formula; space group; system; functional; remark; result
BeTi2O3; #189; -; r²SCAN+U; -; "density 4.33 g/cm³; energy above competing phases 218 meV/atom"
CrV(BO3)2; #148; temperature: 300; Boltzmann equation in r²SCAN+U; without scattering by spins; "mean lattice thermal conductivity in r2SCAN+U at 300 K 39.6 W/(m K); lattice thermal conductivity in its worst direction at 300 K by the Boltzmann equation in r2SCAN+U 35.69 W/(m K); ratio of the best direction's lattice thermal conductivity to the worst's at 300 K by the Boltzmann equation in r2SCAN+U 1.17"
BaSr2CaSnSeS4; P1; -; r²SCAN+rVV10; -; energy of formation -2.02 eV per atom
BaCaSn; #62; -; HSE06; -; net moment 0.00 μB per atom